{"formula": "α-cristobalite SiO2(101) surface with 4.9 single silanol groups per nm²", "case": "C atom (in C3H10HfNO2; bonded to 3 H and N) of the adsorbed product of the step O-Hf(NEtMe)2(OH)* + H2O → O-Hf(NEtMe)(OH)2* + HNEtMe (earlier: Hf(NEtMe)4 binds at O-H and loses NEtMe as HNEtMe, then H2O replaces the grafted group's NEtMe with OH, releasing HNEtMe), adsorbed at an areal density of 0.61/nm²", "xc": "r²SCAN on r²SCAN+rVV10 geometries", "remark": "the product may have lower forms", "Bader charge on C in the ground state [e]": 0.33, "Bader charge of C with the core hole (hole charge included) [e]": -0.74, "extra electrons in the adsorbate's Bader volumes with the core hole relative to the ground state (overestimate of charge transfer)": 0.09}